Calculations on FePd6 (C2/m) with DFT (r2SCAN) yield a mass density of 11.26 g/cm³, a formation energy with respect to competing phases of 10 meV per atom, an energy of cohesion of 4.29 eV/atom and a density of states at the Fermi energy of 0.74 per eV per atom. With DFT (r2SCAN), we obtain for TiMnRu₂ (Fm-3m) a mass density of 9.06 g/cm³, a formation energy with respect to competing phases of 32 meV per atom, an energy of cohesion of 5.58 eV/atom and a density of states at the Fermi energy of 0.70 per eV per atom. Calculations on Cu₂CTe₃ (P-3m1) with r2SCAN+rVV10 yield a mass density of 5.91 g/cm³, a formation energy with respect to competing phases of 61 meV per atom, an energy of cohesion of 3.90 eV/atom and a density of states at the Fermi energy of 0.33 per eV per atom. Calculations on Li₂FeIn₂O₅ (Cm) with r2SCAN+U yield a mass density of 5.88 g/cm³ and a formation energy with respect to competing phases of 35 meV per atom. Calculations on CsCl-type cesium auride with DFT (r2SCAN) yield a mass density of 7.02 g/cm³, a formation energy with respect to competing phases of -26 meV per atom and an energy of cohesion of 2.41 eV/atom. When CsAu (Pm-3m) is measured, the density is 7.065 g/cm³ (CsCl type). With r2SCAN+rVV10, we obtain for ordered Hg₀.₄Cd₀.₆Se (R-3m) a mass density of 7.52 g/cm³, a formation energy with respect to competing phases of 111 meV per atom, an energy of cohesion of 2.32 eV/atom and a density of states at the Fermi energy of 0.26 per eV per atom. With DFT (r2SCAN), we obtain for Fe₃Ga₅O₁₂ (P-3m1) a mass density of 5.68 g/cm³, a formation energy with respect to competing phases of 105 meV per atom and an energy of cohesion of 4.95 eV/atom. Calculations on ordered Mg₀.₅Hg₀.₅Se (I-42d) with r2SCAN+rVV10 yield a mass density of 5.79 g/cm³, a formation energy with respect to competing phases of 36 meV per atom and an energy of cohesion of 2.82 eV/atom. With r2SCAN+U, we obtain for CoMn₂O₅ (P-1) a mass density of 4.91 g/cm³ and a formation energy with respect to competing phases of 16 meV per atom. With r2SCAN+rVV10, we obtain for GaP₃N₆ (P1) a mass density of 3.83 g/cm³ and an energy of cohesion of 4.82 eV/atom. Calculations on Mg₂Nb₃W₅ (P4/nmm) with DFT (r2SCAN) yield a mass density of 11.66 g/cm³, a formation energy with respect to competing phases of 22 meV per atom, an energy of cohesion of 6.28 eV/atom and a density of states at the Fermi energy of 0.48 per eV per atom. With DFT (r2SCAN), we obtain for La₅YGe₄ (Cc) a mass density of 6.00 g/cm³, a formation energy with respect to competing phases of 54 meV per atom, an energy of cohesion of 4.80 eV/atom and a density of states at the Fermi energy of 0.55 per eV per atom. With DFT (r2SCAN), we obtain for Ni₂Pd₄Te (I4/mmm) a mass density of 10.37 g/cm³ and an energy of cohesion of 4.08 eV/atom. Calculations on MgCr₂ZrTe₅ (C2/m) with r2SCAN+rVV10 yield a mass density of 6.12 g/cm³, a formation energy with respect to competing phases of 36 meV per atom, an energy of cohesion of 3.81 eV/atom and a density of states at the Fermi energy of 0.31 per eV per atom. With DFT (r2SCAN), we obtain for NaNbF6 (Fm-3m) a mass density of 2.62 g/cm³, a formation energy with respect to competing phases of -47 meV per atom and an energy of cohesion of 4.96 eV/atom. With r2SCAN+rVV10, we obtain for Au2IrWSe6 (P3) a mass density of 9.02 g/cm³, a formation energy with respect to competing phases of 126 meV per atom, an energy of cohesion of 4.22 eV/atom and a density of states at the Fermi energy of 0.38 per eV per atom. With r2SCAN+U+rVV10, we obtain for LaFeSnO₅ (Pc) a mass density of 6.25 g/cm³ and a formation energy with respect to competing phases of 44 meV per atom. With DFT (r2SCAN), we obtain for ReB2-type tungsten diboride a mass density of 11.93 g/cm³, a formation energy with respect to competing phases of -33 meV per atom, an energy of cohesion of 7.15 eV/atom and a density of states at the Fermi energy of 0.11 per eV per atom. In the lab, WB2 (hexagonal) shows a density of 12.75 g/cm³. With r2SCAN+rVV10, we obtain for NiPtS₂ (Pm) a mass density of 8.41 g/cm³ and an energy of cohesion of 4.79 eV/atom. Calculations on Nd₁₃Co₁₈H₂₄ (P4/mmm) with DFT (r2SCAN) yield a mass density of 6.64 g/cm³, a formation energy with respect to competing phases of 50 meV per atom and a density of states at the Fermi energy of 0.46 per eV per atom. Calculations on Ba₃Zn₃Bi₄ (P2₁/m) with DFT (r2SCAN) yield a mass density of 6.91 g/cm³, a formation energy with respect to competing phases of 43 meV per atom, an energy of cohesion of 2.65 eV/atom and a density of states at the Fermi energy of 0.06 per eV per atom. Calculations on Mn₂Au₂O₅ (C2/m) with r2SCAN+U yield a mass density of 9.13 g/cm³, a formation energy with respect to competing phases of 75 meV per atom and a density of states at the Fermi energy of 0.05 per eV per atom. Calculations on Cu₂SiO₄ (P4/nmm) with r2SCAN+U yield a mass density of 4.41 g/cm³. With r2SCAN+rVV10, we obtain for vanadium monoxide (Pmmn) a mass density of 5.78 g/cm³ and an energy of cohesion of 6.17 eV/atom. Experimentally, VO (Fm-3m) has a cohesive energy of 1195 kJ/mol, or 6.193 eV per atom (heats of formation). Experimentally, VO (rock-salt, Fm-3m) has a density of 5.6 g/cm³ (stoichiometric VO1.00 with many lattice vacancies, pycnometry). Calculations on Mg₂CoSe₃ (Imm2) with r2SCAN+U yield a mass density of 4.50 g/cm³. Calculations on AlW₃Mo₂O₁₂ (Cmmm) with r2SCAN+U yield a mass density of 7.89 g/cm³ and a formation energy with respect to competing phases of 33 meV per atom. Calculations on ScPd₂B (P6₂22) with DFT (r2SCAN) yield a mass density of 7.50 g/cm³, a formation energy with respect to competing phases of 151 meV per atom, an energy of cohesion of 5.27 eV/atom and a density of states at the Fermi energy of 0.19 per eV per atom. With DFT (r2SCAN), we obtain for ScVCoB₆ (Pmma) a mass density of 4.90 g/cm³, a formation energy with respect to competing phases of 0 meV per atom, an energy of cohesion of 6.31 eV/atom and a density of states at the Fermi energy of 0.36 per eV per atom. With r2SCAN+U+rVV10, we obtain for FeWCl₅ (Ama2) a mass density of 3.82 g/cm³ and a formation energy with respect to competing phases of 92 meV per atom. With DFT (r2SCAN), we obtain for AcS₂ (P4bm) a mass density of 6.28 g/cm³ and an energy of cohesion of 5.30 eV/atom. Calculations on SiAs₂S₅ (P2₁2₁2₁) with r2SCAN+rVV10 yield a mass density of 2.64 g/cm³ and an energy of cohesion of 3.65 eV/atom. With r2SCAN+rVV10, we obtain for ZnBe2Se3 (P31) a mass density of 4.74 g/cm³, a formation energy with respect to competing phases of 14 meV per atom and an energy of cohesion of 3.82 eV/atom.